1. LaBr3, (0001) film, about 11 Å thick, with I for the outermost Br: HSEsol theoretical minimum vertical band gap 3.893 eV
2. HfRuPtSi2(100) slab (space group I-4m2, #119), 3.9 Å slab: PBEsol theoretical energy gap 0.00 eV
3. Sr2RuGaN (space group P4/mmm), neutral Sr vacancy, 30-atom cell: r2SCAN density of states within about 0.4 eV of the Fermi energy 0.468 states/eV per atom
4. TaAsO5(100) slab (space group P4/n, #85), 10.0 Å slab: r2SCAN+D3(BJ) E_vac − E_CBM 5.18 eV
5. BaSrAl4O8 (space group Imm2, #44): PBEsol K0 88 GPa
6. La2Y3ScTe6 (space group P-1), neutral La-on-Y antisite (site 1 of 2), 36-atom cell: HSE06 density of states within about 0.4 eV of the Fermi energy 0.549 states/eV per atom
7. TiTaWRu (space group P4mm): HSE06 density of states within about 0.4 eV of the Fermi energy 0.443 states/eV per atom
8. La8Bi2As3PTe2 (space group C2/m, #12): r2SCAN mass per unit volume 6.566 g/cm^3, mean NN distance 3.123 angstrom, cell parameter a 15.50 angstrom, unit-cell parameter b 8.952 angstrom, lattice constant c 9.058 angstrom, lattice parameter β (conventional cell) 124.8 °
9. CaMgAuIn(110) slab (space group C2/m, #12), 8.2 Å slab: rMS-RPBEl work function Φ 3.67 eV
10. Sr3CaS2Cl4 (space group Pm, #6): r2SCAN+D3(BJ) polycrystalline shear modulus in the Voigt-Reuss-Hill approximation 12.40 GPa, polycrystalline Young's modulus (Hill) 31.42 GPa, ΔH_mix relative to Ca2SCl2 (R-3m) and Sr2SCl2 (R-3m) 6.740 meV per atom, Voigt-Reuss-Hill Poisson ratio ν_VRH 0.267
11. ScAg2Zn (space group P4mm, #99): PET-OMAD-S (machine-learned potential) elastic tensor component C44 54.86 GPa, Voigt-Reuss-Hill Poisson ratio ν_VRH 0.350
12. CsCl-type FeAl, Pt-for-Al substitution, 1 of 16 replaced: r2SCAN density of states within about 0.4 eV of the Fermi energy 1.134 states/eV per atom, spin polarisation near the Fermi level -59.96 %, highest spin moment of any atom 2.057 Bohr magnetons
13. RuIr5Ga4 (space group P4/mmm), (110) surface, 8.0 Å film: HSE06 theoretical energy gap 0.00 eV
14. Tl2Cr2PbO8 (space group R-3m, #166), Co-for-Cr substitution, 1 of 4 replaced: r2SCAN+rVV10 substitution energy 6.08 eV
15. TiSe2, (001) slab, film thickness ~8 Å: AM05 work function Φ 5.36 eV
16. Ta3Si2 (space group P4/mbm), Ni substituting for Si, 1 in 12: r2SCAN+rVV10 density of states within about 0.4 eV of the Fermi energy 0.401 states/eV per atom